[SevenNet-0 (machine-learned potential)] WMoGeSi3 (Amm2) (remark: without LO-TO splitting): highest zone-center phonon = 339 cm⁻¹
[DFT (PBEsol)] LiInTe2 (P3m1), (11-20) surface, 9.0 Å film: surface energy = 0.23 J/m²
[PET-MAD-S 1.6 (machine-learned potential)] ordered Cs0.75K0.25F (#221): formation energy = -2.86 eV per atom
[rigid-ion Morse (force field)] ordered Mg0.8Zn0.2O (#12) (remark: without LO-TO splitting): highest zone-center phonon = 665 cm⁻¹
[DFT (PBEsol)] Cu2NI (#5): lattice constant a = 5.058 Å, lattice constant b = 5.064 Å, lattice constant c = 6.523 Å, density = 5.763 g/cm³, mean distance to the nearest neighbour = 2.028 Å, β of the conventional cell = 112.4 °
[HSE06@PBE] CsNaK2Cl4 (#38): calculated band gap = 5.13 eV
[AM05] 2H-BaCoO3 (remark: doubtful: it includes the strain energy of another functional's geometry): formation energy = -1.97 eV per atom
[DFT (r2SCAN)] AgCuS (Pnma), (010) surface, 5.9 Å film: surface energy = 0.32 J/m²